With GGA-PBEsol, we obtain for zinc-blende MgSe a Voigt-Reuss-Hill Poisson ratio ν_VRH of 0.358, a longitudinal wave velocity of the polycrystalline aggregate of 4.557 km s⁻¹, a transverse acoustic velocity v_T in polycrystalline form of 2.142 km s⁻¹ and a Debye characteristic temperature from elastic data of 241.8 K.
Calculations on Zr₃VRu₄ in #229 with AM05 yield a near-Fermi-level density of states (DOS, window half-width ≈ 0.4 eV) of 0.952 states/eV per atom, a degree of spin polarisation around E_F of 29.36 % and a max. atomic spin moment m_s of 0.629 μB.
With PET-MAD-S 1.6 (machine-learned potential), we obtain for Ga₂Al₂PAs₃ in #156 an atomic volume of 22 Å³ per atom.
With DFT-LDA, we obtain for K₂NaSc₃Se₆ in #8 (remark: doubtful) a hole effective mass (harmonic mean over directions) of 0.419 m_0.
With GGA-PBEsol, we obtain for AgScGeO4 in I-4 a hole effective mass (harmonic mean over directions) of 4.248 m_0, a polycrystalline shear modulus in the Voigt-Reuss-Hill approximation of 12.81 GPa, an E_Hill of 36.00 GPa, an elastic tensor component C11 of 78.64 GPa and an elastic tensor component C12 of 52.22 GPa.
Calculations on Zn₆S₄SeTe in #156 with r²SCAN yield an electron band mass of 0.17 m_0.
With MACE-MPA-0+D3(BJ) (machine-learned potential), we obtain for Ga₆NP₄As in #146 a polycrystalline shear modulus in the Voigt-Reuss-Hill approximation of 39.45 GPa, an E_Hill of 101.4 GPa, an elastic tensor component C11 of 136.9 GPa, an elastic tensor component C12 of 57.60 GPa, an elastic tensor component C13 of 38.66 GPa and an elastic tensor component C33 of 166.1 GPa.
With HSE, we obtain for Ba4Zr3PbO12 in Im-3m (+1.6% uniaxial strain along [111]) a unit-cell edge length a of 8.438 Å, a volumetric mass density of 6.759 g cm⁻³, a mean nearest-neighbour (NN) spacing of 2.265 Å, a shortest Ba–X distance (X in the first shell) of 2.961 Å, a first-shell Ba bond distance (max.) of 3.008 Å and an average transverse strain of -0.422 %.
Calculations on ThCr2Si2-type LaNi₂As₂ (biaxial ε_∥ = +0.75%, (001) plane) with r²SCAN yield a softest optical mode frequency at q = 0 (negative if unstable) of -30.93 cm^-1.
Calculations on TaNbRh2In in Cmcm with HSE yield a formation enthalpy of -0.6 eV atom⁻¹.
Calculations on LaCoPoO6 in P312 (+4.5% biaxial strain in the (0001) plane) with GGA-PBEsol yield a strain energy of 38.75 meV/atom and an avg. in-plane stress (+ = tension) of 9.956 GPa.
With SevenNet-0 (machine-learned potential), we obtain for Sr₂RuGaO₆ in #225 (remark: not the ground state) a formation enthalpy of -2.0 eV atom⁻¹.